First-principles data

[HSEsol] YInMn2O7 (space group Imma): net magnetic moment = 0.55 μB per atom
[DFT (r2SCAN)] MnAu5 (space group Pmmn), +1.2% biaxial strain in the (100) plane: net magnetic moment = 0.74 μB per atom
[DFT (PBEsol)] VCu5 (space group Cmmm): net magnetic moment = 0.36 μB per atom
[HISS] Mn2MoN (space group R3m), +2% biaxial strain in the (11-20) plane: net magnetic moment = 1.47 μB per atom
[DFT (LDA)] BaMnSb2 (space group P4/nmm): net magnetic moment = 0.00 μB per atom
[DFT (PBEsol)] SmCr2Si2 (space group I4/mmm) (remark: doubtful: the run may have ended in a false, metastable or unconverged electronic or spin state): net magnetic moment = 1.23 μB per atom
[AK13] CuGe2O5 (space group P-1): net magnetic moment = 0.12 μB per atom
[hybrid DFT (HSE06)] InCrGaF6 (space group C2): net magnetic moment = 0.44 μB per atom
[DFT (PBEsol)] CoNi (space group Pmma), at 5 GPa: net magnetic moment = 1.17 μB per atom [lab value: CoNi (Fm-3m) at ambient pressure: saturation moment per atom 1.2 μB (extrapolated to 0 K and infinite field, magnetic induction)]
[BEEF-vdW] Co2Cu2NiAg (space group Amm2): net magnetic moment = 0.65 μB per atom
[AM05+SOC] VNi7 (space group Fm-3m): net magnetic moment = 0.15 μB per atom
[hybrid DFT (HSE06)] MnGaAl2 (space group I4/mmm): net magnetic moment = 0.89 μB per atom
[LAK] LaIrSbO6 (space group P312), on the lattice of LaTaSbO6: net magnetic moment = 0.11 μB per atom
[HISS] Mn2Au4Cu3 (space group C2/m): net magnetic moment = 1.03 μB per atom
[DFT (r2SCAN)] Co2Pd2Cu3 (space group Imm2), +2% uniaxial strain along [100]: net magnetic moment = 0.63 μB per atom
[r2SCAN+D3(BJ)] Ba4ZrTaRu2O12 (space group R-3m), -0.5% biaxial strain in the (0001) plane: net magnetic moment = 0.15 μB per atom